| Crystal | Symmetry | Case | Functional | Remark | Result |
|---|---|---|---|---|---|
| Ag2HgSnS2TeSe | P1 | - | DFT (r2SCAN) | - | lattice constant a 5.962 Å; unit-cell parameter b 5.997 Å; unit-cell parameter c 7.433 Å; ρ_calc 6.076 g/cm^3; mean nearest-neighbour (NN) spacing 2.539 Å |
| In3Ga4PAs6 | Cm | - | DFT (r2SCAN) | - | hole effective mass (harmonic mean over directions) 0.094 mₑ |
| Na5HBr3F | Cm | - | hybrid DFT (HSE06) | without LO-TO splitting | maximum zone-center phonon frequency (no LO-TO splitting) 725 1/cm |
| NiCo2Si2 | P3m1 | on the lattice of NiCo2Ge2 | DFT (r2SCAN) | - | mean nearest-neighbour (NN) spacing 2.338 Å; average Si-site bond length (first coordination sphere) 2.476 Å |